Simulation summary

Calculations on KNaAc₂N₄H₄ (Cm) with DD-r²SCANH with spin-orbit coupling yield a theoretical band gap of 3.53 eV.